First-principles data

Ga1 O4 Sc1 Zn1 (space group R3m) was studied in GGA-PBEsol, where its theoretical band-gap energy equals 1.7 eV.